Computed values

1. Ag$_{3}$PrBi$_{2}$ in No. 164: PBEsol+SOC net magnetic moment 0.35 μB/atom
2. BaCoO$_{2}$H in No. 123: PBEsol+SOC net magnetic moment 0.40 μB/atom
3. Ni$_{7}$Sn in No. 187: r2SCAN net magnetic moment 0.45 μB/atom
4. UPtSn in No. 189, +1.5% uniaxial strain along [1-100], other dimensions held: LDA net magnetic moment 0.87 μB/atom
5. ScBi$_{2}$FeO$_{6}$ in No. 148: LDA+U net magnetic moment 0.50 μB/atom
6. YCrCo$_{6}$ in No. 123: LDA net magnetic moment 0.06 μB/atom
7. Ti$_{2}$TaNbNi$_{2}$Al$_{10}$ in No. 139: HISS net magnetic moment 0.43 μB/atom
8. Fe$_{6}$InGe in No. 123: r2SCAN+rVV10 net magnetic moment 1.92 μB/atom
9. Co6PtPd in P4/mmm: r2SCAN-L net magnetic moment 1.41 μB/atom
10. V2CrS4Se2 in P3m1, +2.25% biaxial strain in the (0001) plane: rev-vdW-DF2 net magnetic moment 0.16 μB/atom
11. Co2PdFe9 in P4/mmm: AM05 net magnetic moment 2.25 μB/atom
12. Al$_{2}$Co$_{3}$ in No. 166: PBEsol net magnetic moment 0.63 μB/atom
13. Ruddlesden–Popper Sr$_{3}$V$_{2}$O$_{7}$: WC net magnetic moment 0.03 μB/atom
14. MnNiSi in P63/mmc, at 6 GPa: SOGGA11 net magnetic moment 0.79 μB/atom; vs experiment: MnNiSi (Pnma) at ambient pressure: saturation moment per atom = 0.773 μB (300 K, at 20 kOe)
15. YReNi$_{4}$ in No. 216: r2SCAN+rVV10 net magnetic moment 0.67 μB/atom
16. CuF$_{3}$ in No. 12, +4.5% shear strain between [010] and [001]: r2SCAN+D3(BJ) net magnetic moment 0.50 μB/atom
17. V$_{3}$As$_{2}$ in No. 83, -3% biaxial strain in the (110) plane: PBEsol net magnetic moment 0.12 μB/atom
18. Co2AgNi in P4/mmm: r2SCAN net magnetic moment 1.13 μB/atom
19. BiFe$_{2}$AlO$_{6}$ in No. 123: WC net magnetic moment 0.58 μB/atom
20. VAgCd2 in P4/mmm: LDA net magnetic moment 0.00 μB/atom
21. WVS3Se in R3m, no. 160, at the lattice parameters of NbWS3Se: r2SCAN+D3(BJ) net magnetic moment 0.16 μB/atom
22. TiMnPdCd in No. 47, -0.75% biaxial strain in the (010) plane: MS0 (remark: doubtful) net magnetic moment 0.39 μB/atom
23. CoNi$_{2}$Ga in No. 123: PBEsol+SOC net magnetic moment 0.46 μB/atom
24. Co$_{6}$PdFe in No. 25: PBEsol net magnetic moment 1.58 μB/atom
25. CuFeBi in No. 129, +0.8% uniaxial strain along [001]: LDA net magnetic moment 0.76 μB/atom
26. MnFe$_{4}$Ni$_{3}$ in No. 25: AM05 (remark: doubtful) net magnetic moment 0.99 μB/atom
27. TiVPtS$_{6}$ in No. 8, -3% biaxial strain in the (010) plane: LDA net magnetic moment 0.11 μB/atom
28. Cs$_{4}$CrSe$_{4}$ in No. 121, on the lattice of Cs4CrTe4: optB88-vdW net magnetic moment 0.22 μB/atom
29. PtV2SnS8 in P2/m: HSE06+D3(BJ) net magnetic moment 0.17 μB/atom
30. Ca$_{2}$TaTiO$_{6}$ in No. 146, on the lattice of Ca2TaPbO6: r2SCAN net magnetic moment 0.10 μB/atom
31. Mn$_{2}$FePtNi$_{4}$Pd$_{4}$ in No. 1: PBEsol net magnetic moment 1.20 μB/atom
32. LaCoPtSi$_{2}$ in No. 129, spins alternating (100) planes: LDA net magnetic moment 0.08 μB/atom